Crystal & Space group & System & Functional & Remark & Result \\
\hline
Ti$_{5}$As$_{2}$S & #55 & oxygen-for-sulfur substitution, 1 in every 4 substituted & BEEF-vdW & - & density of states within about 0.4 eV of the Fermi level 0.785 states/eV per atom \\
WIrO$_{5}$ & #38 & - & PBEsol & - & density of states within about 0.4 eV of the Fermi level 0.274 states/eV per atom \\
BaCoO$_{3}$ (barium cobaltite) & #166 & neutral oxygen self-interstitial, 30-atom supercell, referenced to the pure elements & PBEsol & - & defect formation energy 1.22 eV \\
ordered Sn$_{0.5}$Ge$_{0.5}$Se & #14 & neutral germanium-on-selenium antisite (next to 2 Ge and 1 Sn), simulation box of 32 atoms & HSE06 & - & calculated widest gap near the Fermi level 0.418 eV; calculated gap between filled and empty levels 0.321 eV \\
Cu$_{4}$NiPt$_{5}$(1 1 0) surface & #123 & slab thickness = 5.8 Å & r²SCAN & doubtful & work function 5.27 eV \\
ZnTi$_{4}$N$_{2}$ & #63 & neutral titanium-on-zinc antisite, simulation box of 42 atoms & r²SCAN & - & density of states within about 0.4 eV of the Fermi level 0.482 states/eV per atom \\
scheelite-type barium tungstate & - & - & r²SCAN & - & shear modulus (Hill average) 26.19 GPa; Young's modulus (Hill average) 69.06 GPa; elastic constant C11 98.82 GPa; elastic constant C12 58.10 GPa; elastic constant C13 44.08 GPa; elastic constant C33 85.00 GPa \\
MoTaSi(0 0 1) surface & #62 & slab thickness = 8.0 Å & optB86b-vdW & doubtful: it includes the strain energy of another functional's geometry & surface energy 2.67 J/m² \\